Q: What does ωB97X-D3(BJ) give for gaseous B(OH)3⁺ (doublet, cation of: trihydroxyborane)?
A: The minimum B–O distance between central atom and ligand is 1.301 angstrom, the largest B–O separation between centre and ligand is 1.414 angstrom, the smallest O–B–O bond angle is 99 degrees and the widest angle at boron between two B–O bonds is 134 degrees.